compound & system & functional & remark & result \\
\hline
the reaction AlH2(CH3)* → AlH2* + CH3* on Al-terminated Al3Ta(110) & - & r2SCAN+rVV10//rev-vdW-DF2 & this method puts whole depositions too far uphill & reaction energy (each species adsorbed separately) 0.94 eV \\
Al₂O₃ (amorphous, 7.2 surface OH per nm²) & surface O atom (bonded to 2 H and Al; donating an H bond to O; level with the adsorbate-free surface's top heavy atom) beside reacted CF3COOH (split into C2F3O2 (on Al) and H (on O)), 0.90 nm⁻² coverage & HSE06 ΔSCF on r2SCAN+rVV10 geometries & its lab check passed, but had no case like this; one small patch, and a learned potential made the glass; the surface is metastable, as it has a lower form; other products may be lower & core-level O 1s binding energy (from the vacuum level of the adsorbate-free surface, calibrated to one measured line) 540.08 eV; core-level O 1s binding-energy shift (relative to the substrate's own line) 4.09 eV \\
polar o-Hf₀.₅Zr₀.₅O₂ co-doped on the cation sublattice with Ga (6.25%) and Ta (6.25%) & σ = 0, Hf₁₄Zr₁₄Ga₂Ta₂O₆₄ SQS (one configuration), monodomain, direction 1 = longest axis, direction 3 = +P defined from the fluorite structure & LDA & not checked against measurements & piezoelectric constant d33 -2.8 pm/V; piezoelectric constant d31 -2.9 pm/V; piezoelectric constant d32 -2.2 pm/V; piezoelectric constant d15 -2.8 pm/V; piezoelectric constant d24 10.0 pm/V; piezoelectric constant d33,f of a clamped film (along c) -4.42 pm/V \\
Pca2₁ ZrO₂ with 6.25% Ba on cation sites, compensated by vacancies on 3.12% of O sites & (111) film, ε_xx = ε_yy = 0%, single SQS cell (Zr₃₀Ba₂O₆₂) & LDA & not checked against measurements & lattice constant a 5.256 Å; lattice constant b 5.008 Å; lattice constant c 5.084 Å \\
gas-phase reaction SrH2 → SrH + H & - & a collision-limit estimate on ωB97M-V//PBE0-D3(BJ) & not checked against measurements & log10 of an upper bound on the high-pressure rate constant in s⁻¹ (200 °C) -11.8; log10 of an upper bound on the high-pressure rate constant in s⁻¹ (300 °C) -7.1; log10 of an upper bound on the high-pressure rate constant in s⁻¹ (400 °C) -3.7 \\
gaseous CoF(CO)2 & name: dicarbonylfluorocobalt & binary-encounter-Bethe (BEB) theory on Hartree-Fock orbitals with an ωB97M-V threshold & not checked against measurements; Hartree-Fock's electronic state may differ from DFT's & total electron-impact ionization cross section at 70 eV 7.78 Å²; total electron-impact ionization cross section at 100 eV 8.35 Å²; total electron-impact ionization cross section at 200 eV 7.75 Å²; total electron-impact ionization cross section at 500 eV 5.23 Å²; total electron-impact ionization cross section at 1000 eV 3.37 Å² \\
amorphous In-Ga mixed oxide with a molar In-to-Ga ratio of 2:1 & Ga atom (bonded to 5 O; to 6 O without the defect; 2.09 Å from the defect) at an O vacancy (charge +2; the missing O was bonded to 3 In and 1 Ga; nearest metals Ga at 2.1 Å, In at 2.2 Å, In at 2.6 Å, In at 2.6 Å and Ga at 3.3 Å) & r2SCAN & such values missed their lab check; a learned potential made the glass & quadrupole coupling C_Q of ⁷¹Ga -16.2 MHz; field-gradient asymmetry η 0.15 \\
gaseous Ir(NMe2)2⁺ & triplet, cation of: bis(dimethylamido)iridium & ωB97X-D3(BJ) & a ground state's spin is unsure & Hirshfeld charge on the Ir atom 0.47 e; Hirshfeld charge on each dimethylamido ligand 0.26 e; Hirshfeld spin population on the Ir atom 1.38; Hirshfeld spin population on each dimethylamido ligand 0.31 \\
amorphous Ga-Zn mixed oxide with a molar Ga-to-Zn ratio of 2:1 & Ga atom (bonded to 4 O; 3.39 Å from the defect) at an O vacancy (charge 0; the missing O was bonded to 3 Ga; nearest metals Ga at 1.6 Å, Ga at 1.7 Å, Ga at 2.4 Å, Ga at 2.8 Å and Zn at 3.1 Å) & LAK on r2SCAN geometries & such values missed their lab check; a learned potential made the glass; includes a lasting rearrangement of the glass & quadrupole coupling C_Q of ⁷¹Ga 16.4 MHz \\
amorphous Ga-Zn mixed oxide with a molar Ga-to-Zn ratio of 5:1 & O vacancy holding one H (charge 0; as H on metal; the missing O was bonded to 3 Ga; nearest metals Ga at 1.9 Å, Ga at 1.9 Å, Ga at 2.0 Å, Ga at 3.6 Å and Zn at 3.7 Å) & LAK on r2SCAN geometries & not checked against measurements; a learned potential made the glass; this form is never the stable one in HSE06 & standard deviation of the whole ESR pattern from In, Ga and H hyperfine splittings 69.6 mT; standard deviation of the whole ESR pattern from In, Ga and H hyperfine splittings (without the nucleus that adds most) 48.9 mT; participation ratio of the spin (as a share of a cell of about 170 atoms) 0.041 \\
gas-phase dissociation Mo(CO)(CNMe)⁻ → Mo(CO) + CNMe⁻ (as loosely held pieces) & CNMe: methyl isocyanide & ωB97M-V//ωB97X-D3(BJ) & not checked against measurements; unsure, as CCSD(T) disagrees & dissociation energy at 0 K 2.70 eV \\
β-PbF₂(111) slab & reaction Pb* + 2 F* + CH3OH(g) → Pb vacancy + PbF(OCH3)(g) + HF(g) at a top Pb atom (originally bonded to 7 F), 1.35 nm² slab cell & RPBE//r2SCAN+rVV10 & r2SCAN+rVV10 missed its lab check on which materials etch; the vacancy's form may be peculiar to r2SCAN+rVV10 & overall reaction energy per atom removed 3.42 eV \\